formula	symmetry	case	theory	remark	surface energy [J/m²]
GaSrSiH	P3m1	(11-20) face, 6.3 Å thick film	rSCAN	doubtful: it includes the strain energy of another functional's geometry	0.92